Computed values

Task: estimate the r²SCAN+rVV10 result for TiTaSe (P4/nmm, tetragonal).
Answer: bulk modulus 76 GPa

Task: estimate the DFT-r2SCAN result for BaMg2 (P63/mmc).
Answer: bulk modulus 23 GPa

Q: What does r²SCAN+rVV10 give for Ag₂MgGeTe₄ (I-4, tetragonal)?
A: The bulk modulus is 44 GPa.

Task: estimate the DFT-r2SCAN result for SrNb2O6 (Pbam).
Answer: bulk modulus 127 GPa

Q: What does DFT-r2SCAN give for Fe₅Pd (Cmmm, orthorhombic)?
A: The bulk modulus is 181 GPa.

Q: What does DFT-r2SCAN give for perovskite NaSbO₃ (Pnma, orthorhombic)?
A: The bulk modulus is 150 GPa.

Q: What does r²SCAN+rVV10 give for zinc-blende BePo?
A: The bulk modulus is 52 GPa.

Task: estimate the DFT-r2SCAN result for Pd₈Al₂₁ (I4₁/a, tetragonal).
Answer: bulk modulus 126 GPa

Q: What does DFT-r2SCAN give for Fe₇Ni₃ (C2/m, monoclinic)?
A: The bulk modulus is 186 GPa.

Task: estimate the DFT-r2SCAN result for Sc3MgIr4 (R-3m).
Answer: bulk modulus 173 GPa

Task: estimate the DFT-r2SCAN result for Sr₂TaN₃ (C2/c, monoclinic).
Answer: bulk modulus 76 GPa

Task: estimate the DFT-r2SCAN result for Tm3Pd4Ge4 (Immm).
Answer: bulk modulus 128 GPa

Q: What does r²SCAN+rVV10 give for AlSbI₆ (C2/m, monoclinic)?
A: The bulk modulus is 9 GPa.

Task: estimate the DFT-r2SCAN result for Pb₁₆PdTi₁₅O₄₈ (I4mm, tetragonal).
Answer: bulk modulus 78 GPa

Task: estimate the r²SCAN+U result for Li₇W₅O₁₆ (P1, triclinic).
Answer: bulk modulus 83 GPa

Task: estimate the r²SCAN+U result for Na₂MgCrF₇ (Imma, orthorhombic).
Answer: bulk modulus 66 GPa

Task: estimate the r²SCAN+rVV10 result for Pr₄RuAg (F-43m, cubic).
Answer: bulk modulus 57 GPa

Task: estimate the r²SCAN+rVV10 result for Th₂In (I4/mcm, tetragonal).
Answer: bulk modulus 70 GPa

Q: What does DFT-r2SCAN give for Nb4Fe4Si7 (I4/mmm)?
A: The bulk modulus is 192 GPa.

Task: estimate the DFT-r2SCAN result for UIr₂ (Fd-3m, cubic).
Answer: bulk modulus 213 GPa

Q: What does DFT-r2SCAN give for Zr₆MnZn₅ (Immm, orthorhombic)?
A: The bulk modulus is 120 GPa.

Task: estimate the r²SCAN+rVV10 result for RbAu₃Se₂ (P-3m1, trigonal).
Answer: bulk modulus 21 GPa

Q: What does DFT-r2SCAN give for V₃Si₂O₈ (Cmce, orthorhombic)?
A: The bulk modulus is 188 GPa.

Task: estimate the DFT-r2SCAN result for SrNi₁₀Bi₆ (Pnma, orthorhombic).
Answer: bulk modulus 85 GPa

Task: estimate the r²SCAN+rVV10 result for Mg₂MnF₆ (P4₂/mnm, tetragonal).
Answer: bulk modulus 105 GPa

Q: What does DFT-PBEsol give for YNi₂Si (Pnma, orthorhombic)?
A: The bulk modulus is 142 GPa.

Task: estimate the r²SCAN+U result for Ba₈Ni₇SnF₃₂ (P1, triclinic).
Answer: bulk modulus 63 GPa

Q: What does r²SCAN+rVV10 give for K₂Na₂OBr₂ (I4/mmm, tetragonal)?
A: The bulk modulus is 25 GPa.

Task: estimate the DFT-r2SCAN result for Y₂SnSe (I4₁/amd, tetragonal).
Answer: bulk modulus 65 GPa

Q: What does r²SCAN+rVV10 give for CaSnSe₂ (R-3m, rhombohedral)?
A: The bulk modulus is 54 GPa.

Q: What does r²SCAN+rVV10 give for NiAs-type RhTe?
A: The bulk modulus is 141 GPa.

Q: What does r²SCAN+U give for Ag2CuCoO4 (P2/m)?
A: The bulk modulus is 169 GPa.